Calculated properties

tetragonal Co₂KRbO₄ [I4̄, #82]
functional: r²SCAN
net magnetization: 0.00 μB/atom

trigonal rubidium lanthanum tantalate (RbLaTa₂O₇) [P312, #149], no spin
functional: HSE
calculated smallest direct band-gap energy E_g,dir: 6.09 eV
density ρ: 4.50 g cm⁻³

Li2BeF4 [Pnma]
functional: r²SCAN0
calculated smallest direct band-gap energy E_g,dir: 12.40 eV
density ρ: 2.65 g cm⁻³
decomposition energy ΔE_d (compound minus competing phases): -6 meV per atom

monoclinic ZrTl₂S₃ [P2₁/m, #11]
functional: GGA-PBE
calculated smallest direct band-gap energy E_g,dir: 0.97 eV

hexagonal SnPdDy [P6̄2m, #189]
functional: GGA-PBE
formation energy per atom: -0.93 eV per atom

tetragonal CuCsI₂ [I4̄m2, #119]
functional: r²SCAN
formation energy per atom: -0.96 eV per atom

orthorhombic AlCu₃Mg₅ [C222, #21]
functional: r²SCAN
density ρ: 3.67 g cm⁻³
atomisation energy per atom: 2.74 eV per atom
N(E_F): 0.34 per eV per atom

rhombohedral ScAgTe₂ [R3̄m, #166]
functional: HSE
calculated smallest direct band-gap energy E_g,dir: 1.72 eV